VTi2Si2Ge [Cmmm]; HSE06 hybrid DFT; D(E) averaged from about 0.4 eV below to about 0.4 eV above EF: 0.433 states/eV per atom
WNb2TaS8 [R3m], Cl_S center (site 5 of 8), 1 in 24; optB88-vdW; D(E) averaged from about 0.4 eV below to about 0.4 eV above EF: 0.511 states/eV per atom
AlGaInCoIr2Ti3 [Pm]; DFT (PBEsol); D(E) averaged from about 0.4 eV below to about 0.4 eV above EF: 0.610 states/eV per atom; spin polarisation near the Fermi level: 2.89 %; max. atomic spin moment ms: 0.288 μ_B; alloy formation enthalpy from the Amm2 parent compounds Ti3Ir2CoGa2Al and Ti3Ir2CoIn2Al: 0.301 meV/atom
VNbN2 [P-6m2]; HSE06 hybrid DFT; D(E) averaged from about 0.4 eV below to about 0.4 eV above EF: 0.189 states/eV per atom
InTi4MgC2 [P-6m2], neutral Ti_In center, 32-atom cell; r2SCAN meta-GGA; D(E) averaged from about 0.4 eV below to about 0.4 eV above EF: 0.655 states/eV per atom
Y2BiO2 [I4/mmm], Ga substituting for Bi, 1 in 5; HSE06 hybrid DFT; D(E) averaged from about 0.4 eV below to about 0.4 eV above EF: 0.152 states/eV per atom
CuNiSrSi [P-6m2], Ag_Cu center, 1 in 8; HSE06 hybrid DFT; D(E) averaged from about 0.4 eV below to about 0.4 eV above EF: 0.391 states/eV per atom
Y4Mg5Sr [P4/mmm], Hf_Y center (next to 8 Mg and 6 Y), 1 in 16; r2SCAN+SOC; D(E) averaged from about 0.4 eV below to about 0.4 eV above EF: 0.922 states/eV per atom